* trigonal Sn₂Ge₃Si₃ [No. 156]: DFT (PBEsol) (remark: doubtful) isotropic shear modulus μ (Hill approximation) 25.89 GPa, E_VRH 68.86 GPa, elastic stiffness coefficient c11 100.2 GPa, elastic stiffness coefficient c12 68.54 GPa, elastic stiffness coefficient c13 30.58 GPa, elastic stiffness coefficient c33 147.7 GPa
* trigonal La₂YLuO₆ [No. 156], -2% isotropic strain within the (0001) plane: DFT (PBEsol) electron band mass 1.47 m0
* orthorhombic Li₂PdO₂ [No. 71]: DFT (PBEsol) (remark: without LO-TO splitting) maximum zone-center phonon frequency (no LO-TO splitting) 608 cm^-1
* tetragonal InAlP₂ [No. 115], -3% uniaxial deformation along [001]: DFT (PBE) electron band mass 0.23 m0
* W3Mo2N5 [P-6m2], +1.6% uniaxial strain along [11-20]: DFT (PBEsol) mean density of states in a window of roughly ±0.2 eV centred on EF 0.561 states/eV per atom, ΔE vs. the undeformed cell 4.099 meV per atom, uniaxial stress σ (positive in tension) 8.046 GPa
* hexagonal Ti₆BiSb [No. 187]: RPBE atomic volume 19.0 A^3/atom
* LaYIn2O6 [P3m1]: AM05 calculated lowest direct band-gap energy E_dir 1.622 eV
* monoclinic Ti₃Te₄ [No. 12]: DFT (PBE) shortest Ti–neighbor distance in the first coordination shell 2.718 angstrom, d_max from Ti to its first coordination shell 3.428 angstrom
* rhombohedral ZnSiPAs [No. 160]: DFT (PBE) atomic volume 21.0 A^3/atom
* orthorhombic Ag₂TaNbO₆ [No. 38]: revPBE isotropic shear modulus μ (Hill approximation) 10.76 GPa, E_VRH 30.33 GPa
* rhombohedral GaAlNSb [No. 160]: r2SCAN+rVV10 (remark: doubtful) ⟨vF⟩ 11.86 10⁵ m/s
* rhombohedral Ge₃Si₃N₈ [No. 146]: MACE-MPA-0 (machine-learned potential) bulk elastic modulus 215 GPa
* tetragonal Al₂PSb [No. 115]: DFT (PBE) lowest zone-center optical phonon frequency (negative if imaginary) 98.39 cm^-1
* hexagonal CoPd [No. 187]: rSCAN magnetic moment 1.16 μB per atom [observed: CoPd (phase not stated): saturation moment per atom = 1.16 μB]
* alpha-iron, -3.6% uniaxial deformation along [001]: DFT (r2SCAN) mean density of states in a window of roughly ±0.2 eV centred on EF 0.728 states/eV per atom, ⟨vF⟩ 4.462 10⁵ m/s, spin polarization near the Fermi level -64.67 %, largest local spin magnetic moment μ_spin 2.779 μ_B, ΔE vs. the undeformed cell 3.636 meV per atom, uniaxial stress σ (positive in tension) -3.080 GPa [observed: unstrained Fe (bcc, Im-3m): ordered moment = 2.22 μB (for Fe, polarised neutron diffraction)]
* orthorhombic B₃PAs₂ [No. 44], +2.4% biaxial strain parallel to (100), zero out-of-plane strain: HSE06@PBE calculated lowest direct band-gap energy E_dir 2.489 eV
* SrTiO2Se [Pmm2], at 5 GPa: DFT-LDA d_max from O to its first coordination shell 1.915 angstrom, volume strain εV -6.553 %
* B2 CoGa, +3% biaxial strain parallel to (110), zero out-of-plane strain: WC mean density of states in a window of roughly ±0.2 eV centred on EF 0.687 states/eV per atom, ⟨vF⟩ 2.543 10⁵ m/s
* rhombohedral Li₂HCl [No. 166]: SevenNet-l3i5 (machine-learned potential) atomic volume 13.3 A^3/atom
* hexagonal Sc₁₂MnCoTe₄ [No. 189], +0.75% isotropic strain within the (0001) plane: MACE-MPA-0 (machine-learned potential) ΔE vs. the undeformed cell 0.774 meV per atom, average in-plane normal stress (+ tensile, − compressive) 0.748 GPa
* orthorhombic HfNb₂TiO₈ [No. 35]: DFT-LDA magnetic moment 0.00 μB per atom
* B20 RhSi [P213]: PET-OMat-S (machine-learned potential) polycrystalline longitudinal elastic wave velocity vl 6.241 km/s, polycrystalline transverse sound velocity 3.161 km/s, Debye temperature from elastic constants 447.3 K
* rhombohedral Zn₂HfSnO₆ [No. 146]: DFT (PBE) enthalpy of formation -2.09 eV per atom
* orthorhombic tantalum pentoxide [No. 65]: DFT (r2SCAN) enthalpy of formation -3.07 eV per atom [observed: Ta2O5 (phase not stated): formation enthalpy = -2100 kJ/mol (298 K)]